First-principles data

## ZnAlPS in R3m
PET-MAD-S 1.6 (machine-learned potential) results
average volume per atom: 20 Å³/atom

## VRh in Pm-3m, on the lattice of VCo
MS-B86bl results
density of states N(E) averaged over approximately EF ± 0.2 eV: 1.026 states/eV per atom
average Fermi velocity: 4.252 10⁵ m/s
spin polarization near the Fermi level: 54.22 %
maximum local spin moment: 1.280 μ_B